First-principles data

NaTlB₂Cl₈ [R3̄] was studied in r²SCAN+rVV10, where its Tl 6s orbital occupancy per atom equals 2.0, its occupied Tl 6s band center relative to the valence band maximum equals -2.20 eV, its Tl 6p orbital occupancy per atom equals 0.7, its B 2p orbital occupancy per atom equals 2.1, its Cl 3p orbital occupancy per atom equals 5.3 and its occupied Cl 3p band center relative to the valence band maximum equals -1.70 eV.
Sc2ZrFe4Si4 [Immm] was studied in DFT (r2SCAN), where its Sc 3d orbital occupancy per atom equals 2.0, its Sc 3d-band center vs. E_F (occupied states) equals -2.18 eV, its Zr 4d orbital occupancy per atom equals 3.2, its Zr 4d-band center vs. E_F (occupied states) equals -2.43 eV, its Fe 3d orbital occupancy per atom equals 6.8 and its Fe 3d-band center vs. E_F (occupied states) equals -2.56 eV.
Within DFT (r2SCAN), NaAg2 [Fd-3m] is found to have an Ag 4d orbital occupancy per atom of 9.9 and an Ag 4d-band center vs. E_F (occupied states) of -4.80 eV.
BaLu₂F₈ [C2/m] was studied in DFT (r2SCAN), where its F 2p orbital occupancy per atom equals 5.6 and its occupied F 2p band center relative to the valence band maximum equals -2.10 eV.
Within DFT (r2SCAN), V₃Mo₂Ru [P4/mmm] is found to have a V 3d orbital occupancy per atom of 3.8, a V 3d-band center vs. E_F (occupied states) of -2.12 eV, a Mo 4d orbital occupancy per atom of 5.4, a Mo 4d-band center vs. E_F (occupied states) of -2.43 eV, a Ru 4d orbital occupancy per atom of 7.3 and a Ru 4d-band center vs. E_F (occupied states) of -3.31 eV.
MgTiNi₂Sb₂ [I4̄2d] was studied in DFT (r2SCAN), where its Ti 3d orbital occupancy per atom equals 2.9, its occupied Ti 3d band center relative to the valence band maximum equals -2.09 eV, its Ni 3d orbital occupancy per atom equals 9.0, its occupied Ni 3d band center relative to the valence band maximum equals -2.41 eV, its Sb 5s orbital occupancy per atom equals 1.6 and its occupied Sb 5s band center relative to the valence band maximum equals -10.30 eV.
BaCaCuGa [R3m] was studied in r²SCAN+rVV10, where its Ga 4p orbital occupancy per atom equals 3.3 and its Ga 4p-band center vs. E_F (occupied states) equals -1.76 eV.
K2PdF4 [C2/m] was studied in DFT (r2SCAN), where its K 3p orbital occupancy per atom equals 6.0, its occupied K 3p band center relative to the valence band maximum equals -11.47 eV, its Pd 4d orbital occupancy per atom equals 8.4, its occupied Pd 4d band center relative to the valence band maximum equals -1.06 eV, its F 2p orbital occupancy per atom equals 5.7 and its occupied F 2p band center relative to the valence band maximum equals -3.46 eV.
C₃H₅ClN₂O [P2₁/c] was studied in r²SCAN+rVV10, where its C 2p orbital occupancy per atom equals 2.7, its occupied C 2p band center relative to the valence band maximum equals -5.00 eV, its H 1s orbital occupancy per atom equals 0.6, its occupied H 1s band center relative to the valence band maximum equals -6.92 eV, its O 2p orbital occupancy per atom equals 4.5 and its occupied O 2p band center relative to the valence band maximum equals -4.27 eV.
Within r²SCAN+rVV10, C₉H₁₀Br₂O [P1̄] is found to have a C 2p orbital occupancy per atom of 2.8, an occupied C 2p band center relative to the valence band maximum of -4.94 eV, a H 1s orbital occupancy per atom of 0.7, an occupied H 1s band center relative to the valence band maximum of -5.38 eV, an O 2p orbital occupancy per atom of 4.1 and an occupied O 2p band center relative to the valence band maximum of -4.62 eV.
C₁₁H₉Cl₂N₃O [P1̄] was studied in r²SCAN+rVV10, where its N 2p orbital occupancy per atom equals 3.3, its occupied N 2p band center relative to the valence band maximum equals -4.01 eV, its Cl 3p orbital occupancy per atom equals 5.0 and its occupied Cl 3p band center relative to the valence band maximum equals -3.00 eV.
BaSrGaGeN [P2₁/m] was studied in r²SCAN+rVV10, where its Ge 4s orbital occupancy per atom equals 1.5, its occupied Ge 4s band center relative to the valence band maximum equals -7.90 eV, its Ge 4p orbital occupancy per atom equals 3.6, its occupied Ge 4p band center relative to the valence band maximum equals -1.63 eV, its N 2p orbital occupancy per atom equals 4.5 and its occupied N 2p band center relative to the valence band maximum equals -2.34 eV.
GdAgSi [P6̄2m] was studied in DFT (r2SCAN), where its Si 3p orbital occupancy per atom equals 3.2 and its Si 3p-band center vs. E_F (occupied states) equals -2.33 eV.
Within r²SCAN+rVV10, C₄H₅N₅O₄ [Pc] is found to have a N 2p orbital occupancy per atom of 2.7 and an occupied N 2p band center relative to the valence band maximum of -6.53 eV.
Within r²SCAN+rVV10, C₁₄H₁₂AgN₃O₅ [P1̄] is found to have a N 2p orbital occupancy per atom of 3.0, an occupied N 2p band center relative to the valence band maximum of -5.43 eV, a H 1s orbital occupancy per atom of 0.7 and an occupied H 1s band center relative to the valence band maximum of -5.85 eV.
Within DFT (r2SCAN), CsKU₂O₇ [P4/mmm] is found to have a U 5f orbital occupancy per atom of 2.5, an occupied U 5f band center relative to the valence band maximum of -2.16 eV, an O 2p orbital occupancy per atom of 4.6 and an occupied O 2p band center relative to the valence band maximum of -2.31 eV.
LaAu₂Al [R3̄m] was studied in DFT (r2SCAN), where its La 5d orbital occupancy per atom equals 2.0, its La 5d-band center vs. E_F (occupied states) equals -2.51 eV, its La 4f orbital occupancy per atom equals 0.2, its La 4f-band center vs. E_F (occupied states) equals -2.06 eV, its Au 5d orbital occupancy per atom equals 9.6 and its Au 5d-band center vs. E_F (occupied states) equals -5.16 eV.
Mg₃Cu₄Ga₂ [C2/m] was studied in DFT (r2SCAN), where its Cu 3d orbital occupancy per atom equals 9.8, its Cu 3d-band center vs. E_F (occupied states) equals -3.49 eV, its Ga 4s orbital occupancy per atom equals 1.5, its Ga 4s-band center vs. E_F (occupied states) equals -6.90 eV, its Ga 4p orbital occupancy per atom equals 3.3 and its Ga 4p-band center vs. E_F (occupied states) equals -3.19 eV.
ScFe₆Al₆ [Immm] was studied in DFT (r2SCAN), where its Sc 3d orbital occupancy per atom equals 2.0, its Sc 3d-band center vs. E_F (occupied states) equals -2.00 eV, its Fe 3d orbital occupancy per atom equals 6.8, its Fe 3d-band center vs. E_F (occupied states) equals -2.41 eV, its Al 3p orbital occupancy per atom equals 2.4 and its Al 3p-band center vs. E_F (occupied states) equals -3.51 eV.
Sm₉Ga₄ [I4/m] was studied in DFT (r2SCAN), where its Sm 5d orbital occupancy per atom equals 2.1, its Sm 5d-band center vs. E_F (occupied states) equals -1.40 eV, its Ga 4s orbital occupancy per atom equals 1.2, its Ga 4s-band center vs. E_F (occupied states) equals -6.20 eV, its Ga 4p orbital occupancy per atom equals 2.3 and its Ga 4p-band center vs. E_F (occupied states) equals -1.68 eV.
La₆Sn₂BiTe₃ [C2/m] was studied in r²SCAN+rVV10, where its Sn 5p orbital occupancy per atom equals 3.0, its Sn 5p-band center vs. E_F (occupied states) equals -1.21 eV, its Bi 6s orbital occupancy per atom equals 1.6, its Bi 6s-band center vs. E_F (occupied states) equals -10.69 eV, its Bi 6p orbital occupancy per atom equals 3.7 and its Bi 6p-band center vs. E_F (occupied states) equals -2.13 eV.
Within DFT (r2SCAN), Ba3CaSn3 [Cmcm] is found to have a Ba 5p orbital occupancy per atom of 6.0, a Ba 5p-band center vs. E_F (occupied states) of -14.16 eV, a Sn 5s orbital occupancy per atom of 1.7, a Sn 5s-band center vs. E_F (occupied states) of -6.83 eV, a Sn 5p orbital occupancy per atom of 3.8 and a Sn 5p-band center vs. E_F (occupied states) of -1.47 eV.
K2YScS4 [P2/m] was studied in DFT (r2SCAN), where its K 3p orbital occupancy per atom equals 6.0, its occupied K 3p band center relative to the valence band maximum equals -13.02 eV, its Y 4d orbital occupancy per atom equals 1.8, its Sc 3d orbital occupancy per atom equals 1.5, its S 3p orbital occupancy per atom equals 5.0 and its occupied S 3p band center relative to the valence band maximum equals -1.62 eV.
Within DFT (r2SCAN), monoclinic terbium oxyhydroxide is found to have a Tb 5d orbital occupancy per atom of 1.2, an occupied Tb 5d band center relative to the valence band maximum of -2.28 eV, an O 2p orbital occupancy per atom of 4.9, an occupied O 2p band center relative to the valence band maximum of -2.08 eV, a H 1s orbital occupancy per atom of 0.3 and an occupied H 1s band center relative to the valence band maximum of -5.83 eV.